Simulation summary

Si2Cl6* → SiCl2SiCl3* + Cl* step on CoSi2(111) with Si termination and 3.4 Cp per nm² preadsorbed, slab cell with a surface area of 1.49 nm² | rev-vdW-DF2 (remark: this method missed its lab check on clean surfaces' barriers; the surface itself rearranges; the search may have missed a lower arrangement of the layer; the barrier may be too low, as DFT didn't follow the whole path) | activation barrier from the adsorbed reactant 1.26 eV | energy of the transition state relative to the gas-phase reactant 0.70 eV
SiH(OH)2-GeH3 cluster (model for SiGe) at the second transition state of aqueous Si-Ge bond cleavage by acid hydrolysis with H3O⁺, 3 further explicit waters, etchant at 1 mol/L, direct path with no adduct; at this point: 2 H transfers | ωB97M-V/SMD//B3LYP-D4 | intrinsic atomic orbital charge on the central Si 1.69 e | intrinsic atomic orbital charge on the leaving Ge -0.16 e
neutral hydrolysis in water of the Si–C linkage in SiF3–CH2Cl (cluster model of a low-k film as made or after plasma exposure), associative mechanism, in pure water, 3 extra water molecules treated explicitly | ωB97M-V/SMD//B3LYP-D4 (remark: this method missed its lab check) | Gibbs energy of the first intermediate relative to the separated reactants (adduct, 25 °C) 13.6 kJ/mol | Gibbs energy of the second intermediate relative to the separated reactants (adduct, 25 °C) 16.6 kJ/mol | Gibbs energy of the third transition state relative to the separated reactants (Si-C breaks and H transfer, 25 °C) 134.8 kJ/mol | Gibbs energy of the product complex relative to the separated reactants (25 °C) -87.9 kJ/mol
Ir(acac)(CO)2* → Ir(acac)(CO)* + CO* on Ir(211) (Al precoverage 4.4 nm⁻²), 1.82 nm² cell, acac: acetylacetonate | RPBE//rev-vdW-DF2 (remark: an adsorbed state may be short-lived; only an estimate, as no saddle converged) | activation barrier from the adsorbed reactant 1.28 eV
gas-phase protolysis TiCpCl2F + HF → TiCpClF2 + HCl | r2SCAN-D4//ωB97X-D3(BJ) (remark: the same calculation in ωB97M-V missed its lab check on transition metals' reaction enthalpies) | reaction enthalpy at 298 K -22.2 kJ/mol
beta-Ga2O3 in C2/m, Hf on Ga's site next to interstitial O, charge 0, spin 1/2, on the Ga site with 6 O at a mean 2.00 Å, about C1 symmetry, nucleus: O with 1 Ga at 2.00 Å, 2 O at 2.05 to 2.20 Å and 1 Hf at 2.08 Å, part of the defect and with the most spin | r2SCAN on HSE06 geometries (remark: this charge is never the stable one) | quadrupole coupling eQVzz/h of ¹⁷O -7.79 MHz | net spin on the atom (in its Voronoi cell) 0.591 electrons
diffusion of the pair of substitutional W and a vacancy on Cu sites along the (211) twin boundary in θ-CuAl2 | DFT (PBEsol) (remark: not checked against measurements; the defect's lowest form includes an antisite, and might come apart; a path might leave an antisite behind; may depend on the cell's width; a lower path may exist) | migration barrier (along [01-1]) 1.75 eV | migration barrier (in the plane, perpendicular to [01-1]) 1.75 eV | migration barrier in the easiest direction minus the bulk's 0.90 eV | migration barrier in the easiest direction minus the bulk's, plus the segregation energy -0.28 eV
hydroxylated m-ZrO2(-111) slab with 4.5 bridge-bonded OH per nm² of surface, surface O atom (bonded to 2 Zr, and to Zr of the adsorbate; 0.4 Å below the adsorbate-free surface's top heavy atom) beside the adsorbed product of the step O-H* + O-Zr(NMe2)3* → (O)2Zr(NMe2)2* + HNMe2 (earlier: Zr(NMe2)4 binds at O-H and loses NMe2 as HNMe2), adsorbed at an areal density of 0.75/nm² | r2SCAN ΔSCF on r2SCAN+rVV10 geometries (remark: its lab check passed, but had no case like this; the product may have lower forms) | core-level O 1s binding energy (from the vacuum level of the adsorbate-free surface, calibrated to one measured line) 534.20 eV | core-level O 1s binding-energy shift (relative to the substrate's own line) -0.46 eV | initial-state part of the O 1s shift (relative to the substrate's own line) -0.50 eV | final-state (screening) part of the O 1s shift (relative to the substrate's own line) 0.04 eV
hafnon (HfO4Si), V(Hf)–F(O) center, charge -1, C1 symmetry, local vibrational mode: the highest of 3 found about its light atoms, mainly a stretch of Si-F, in a phonon gap | RPBE at r2SCAN's lattice (remark: its lab check passed, but had no case like this) | harmonic wavenumber 814 cm-1
monoclinic β-Ga2O3 (C2/m) with 2.5% of the Ga atoms replaced by Ta (9.5×10²⁰ cm⁻³), dopants: neutral and periodic, site neighbors: 6 O, lattice: undoped r2SCAN, site symmetry: m, SOC: off | TASK on r2SCAN geometries (remark: not checked against measurements) | mean energy of the minority-spin Ta d level in the conduction band (above the valence band edge) 6.08 eV | bottom of the minority-spin Ta d level in the conduction band (above the valence band edge) 5.69 eV | top of the minority-spin Ta d level in the conduction band (above the valence band edge) 6.41 eV | filling of the minority-spin Ta d level in the conduction band 0.0 % | share on Ta of the minority-spin Ta d level in the conduction band 64 %
PH3 adsorbate on the Al/Ru-terminated RuAl(110) facet | RPBE//rev-vdW-DF2 (remark: the same calculation in rev-vdW-DF2 missed its lab check on binding energies; some starts fell apart, so it may be short-lived) | harmonic free energy of adsorption at 10 Pa (200 °C) -0.08 eV | harmonic free energy of adsorption at 10 Pa (300 °C) 0.14 eV | harmonic free energy of adsorption at 10 Pa (400 °C) 0.36 eV
the aqueous cleavage of the Si-Ge bond of SiH2(GeH3)-GeH3 (a cluster model of SiGe) by HF2⁻, no further explicit waters, etchant at 1 mol/L, associative path | ωB97M-V/C-PCM//B3LYP-D4 (remark: this method missed its lab check; with so few waters the separated reactants lie too high, so the etchant seems too reactive) | Gibbs energy of the product complex relative to the separated reactants (25 °C) -68.4 kJ/mol
alpha-quartz SiO2 in P3221, C on O's site next to S on O's site, charge +1, spin 1/2, about C1 symmetry, nucleus: O with 2 Si at 1.61 to 1.62 Å, 2.69 Å from the atom with the most spin | r2SCAN on HSE06 geometries | quadrupole coupling eQVzz/h of ¹⁷O -4.77 MHz | net spin on the atom (in its Voronoi cell) 0.028 electrons
gaseous P(iPr)2, name: diisopropylphosphorus | ωB97M-V//ωB97X-D3(BJ) (remark: not checked against measurements) | adiabatic ionization energy 7.03 eV
HfSSe(Se-Hf-S)/ZrS2 in AbC BcA stacking, HfSSe on top and its atoms listed from the bottom, sites labeled bottom to top, uppercase for anions and lowercase for cations, strained to the same lattice parameter | r2SCAN+rVV10 (remark: not checked against measurements) | valence band maximum relative to the vacuum above (at Γ) -6.097 eV | share of the valence band maximum on layer 1 from the bottom 0.00 % | share of the valence band maximum on layer 2 from the bottom 100 % | conduction band minimum relative to the vacuum above (at M) -5.226 eV | share of the conduction band minimum on layer 1 from the bottom 89 % | share of the conduction band minimum on layer 2 from the bottom 11 %
wurtzite AlN in P63mc, Sc(Al)–C(N) center, charge 0, spin 1/2, about C3v symmetry, nucleus: C with 3 Al at 1.94 to 1.95 Å and 1 Sc at 2.12 Å, part of the defect and with the most spin | HSE06 hybrid DFT | principal ¹³C hyperfine value (smallest in size) -23.9 MHz | principal ¹³C hyperfine value (middle in size) -23.9 MHz | principal ¹³C hyperfine value (largest in size) 160 MHz | core-polarization part of the isotropic ¹³C hyperfine coupling -68.8 MHz